Computed values

Q: What does r²SCAN+U give for Sr2CrO5 (C2/m, monoclinic)?
A: The net magnetic moment is 0.0 μB per atom.

Task: estimate the DFT-HSE06 result for Tl6TeO6 (R-3, rhombohedral).
Answer: calculated band gap 2.5 eV

Q: What does DFT-HSE06 give for CaGd7Ni8O16 (P-1, triclinic)?
A: The formation energy is -2.4 eV per atom.

Task: estimate the G0W0 from r²SCAN (with r²SCAN's spin-orbit coupling added) result for monoclinic HfO2 (P21/c).
Answer: calculated least direct gap by G0W0 with spin-orbit coupling 6.27 eV and calculated excess of the least direct gap over the band gap by G0W0 with spin-orbit coupling 0.07 eV

Q: What does DFT-r2SCAN give for D019 ZrNi3 (P63/mmc)?
A: The formation energy is -0.4 eV per atom.

Task: estimate the DFT-HSE06 result for chalcopyrite MgSnSb2.
Answer: net magnetic moment 0.0 μB per atom

Q: What does DFT-r2SCAN give for the HfTi2(11-22) surface (P6/mmm, hexagonal)?
A: The work function is 3.8 eV.

Q: What does derived from HSE06, and from the study of doping limits (r²SCAN+rVV10, against HSE06's band edges) give for KTlGeTe5 (I4/mcm, tetragonal)?
A: The span between the two doping limits is 0.85 eV.

Q: What does rev-vdW-DF2 give for 1T-hafnium disulfide (spin-paired calculation)?
A: The volume is 22 Å³ per atom.

Task: estimate the RPBE result for the (130) surface of SrLuCuS3 (Cmcm).
Answer: adsorption energy of O by RPBE 1.52 eV, adsorption energy of CO by RPBE -0.50 eV and adsorption energy of O less that of CO by RPBE 2.03 eV

Task: estimate the DFT-r2SCAN result for Sc2PdAl8 (P4/mmm, tetragonal).
Answer: volume 17 Å³ per atom

Task: estimate the the RPA on formation and cohesion (on r²SCAN's orbitals) result for BaBe2N2 (I4/mcm, tetragonal).
Answer: formation energy by the RPA -1.13 eV per atom and cohesive energy by the RPA 4.67 eV per atom